Simulation summary

Task: estimate the DFT-r2SCAN result for tetragonal BiAu5Cu (P4/mmm).
Answer: states at the Fermi level 0.39 per eV per atom